Computed values

amorphous HfO2 film surface with an areal OH density of 6.7/nm², tetraisopropoxohafnium adsorbed on a full inhibitor layer of aniline (bound by aniline + OH* → C6H6N* + H2O; 4.2 per nm²), less one molecule per cell,, 1.19 nm² of surface per supercell by ωB97M-V//r²SCAN+rVV10 (remark: not checked against measurements; crowded by its periodic images; one patch of a glass that a learned potential made) → molecular adsorption energy (negative if bound) -1.27 eV
TiN (100), bare, tricarbonyl(trimethylenemethane)ruthenium adsorbed on a full inhibitor layer of octylphosphonic acid (bound by OctPO3H2 → PC8H18O3* + ½ H2; 5.0 per nm²), less one molecule per cell,, 1.78 nm² of surface per supercell by optB88-vdW//r²SCAN+rVV10 (remark: not checked against measurements; its electronic state is in doubt) → molecular adsorption energy (negative if bound) -0.67 eV